Compound, Space group, Functional, Result
CaGeP2S6, Pc, r2SCAN+rVV10, min. optical phonon freq. (Γ point) 57 1/cm; wavenumber of the highest vibrational mode at the Brillouin zone center with TO–LO splitting 638 1/cm; mean wavenumber of the polar vibrational modes 99 1/cm
SnAgMgLi, "F-43m, no. 216", r²SCAN, ΔH_f -0.21 eV atom⁻¹